DFT results

gas-phase dissociative electron attachment e⁻ + EtC≡CEt → CH3CHCCCH2CH3 + H⁻, parent molecule: 3-hexyne
functional: r2SCAN-D4//ωB97X-D3(BJ)
remark: not checked against measurements
thermochemical threshold E_th(0 K): 2.69 eV

isolated V⁰–As⁰ atom pair, lowest-energy state found, with respect to the isolated atoms
functional: scalar-relativistic r2SCAN
remark: not checked against measurements
interaction energy ΔE_int at 0.6 Å: 696.6 eV
interaction energy ΔE_int at 0.7 Å: 419.2 eV
interaction energy ΔE_int at 0.8 Å: 263.9 eV

Cl-adsorbed cubic TaN(100) (θ = 1.3 Cl/nm², initially adsorbate-free surface), reaction Cl(g) → Cl(surface), 0.77 nm² surface cell
functional: RPBE//r2SCAN+rVV10
remark: not checked against measurements; the starting surface has a lower form
mean energy change of the reaction on going from zero to this coverage: -3.81 eV

bare Ru(0001), Ge atom (in ClGe; bonded to Cl, and to 3 Ru of the surface) of reacted GeCl4 (split into ClGe (on Ru) and 3 × Cl (on Ru)), coverage 0.99 per nm²
functional: RPBE ΔSCF on r2SCAN+rVV10 geometries
remark: not checked against measurements; a 3p hole stands in for the 3d one; other products may be lower
ΔBE(Ge 3d5/2) vs. Ge bonded to 4 Cl in gas-phase GeCl4, after adding the work function Φ of the adsorbate-free surface: -5.33 eV

methylated amorphous SiO2 as a model for SiOCH, with 2.8 Si–CH3 nm⁻² and 1.4 OH nm⁻², reaction O-H* + Ru(PhEt)(Et-chd) → O-Ru(PhEt)(Et-chd·H)* (Ru(PhEt)(Et-chd) = (1-ethyl-1,4-cyclohexadiene)(ethylbenzene)ruthenium), 1.45 nm² supercell
functional: r2SCAN+rVV10
remark: this method missed its lab check on barriers; a lower path may exist; one patch of a glass that a learned potential made; the slab may have a lower form
activation barrier from the adsorbed state: 1.34 eV
energy of the transition state with respect to the separated reactants: 0.43 eV

reaction Mo(acac)* → Mo* + acac* on Mo(111), acac: acetylacetonate
functional: harmonic transition-state theory on rev-vdW-DF2
remark: this method missed its lab check on barriers; the barrier may be too low, as DFT didn't follow the whole path; an earlier saddle may be higher; the saddle is mainly another motion than the bond's breaking
log10 of the rate constant of the forward reaction in s⁻¹ at 200 °C: 3.4
log10 of the rate constant of the forward reaction in s⁻¹ at 300 °C: 5.1
log10 of the rate constant of the forward reaction in s⁻¹ at 400 °C: 6.3
log10 of the reverse reaction rate per site in s⁻¹ at unit coverages and 300 °C: 4.2

cubic gallium phosphide, aluminum-for-gallium substitution, neutral charge state
functional: r2SCAN + T-matrix and Boltzmann transport
remark: this method missed its lab check
defect concentration n_d that lowers κ_L by 10% at 300 K: 2.9e+19 cm^-3
defect concentration n_d that lowers κ_L by 50% at 300 K: 3.8e+20 cm^-3

gas-phase reaction [Li(NEtMe)]2 → 2 Li(NEtMe)
functional: ωB97M(2)//PBE0-D3(BJ)
remark: not checked against measurements
reaction enthalpy for dissociation at 298 K: 223.8 kJ mol⁻¹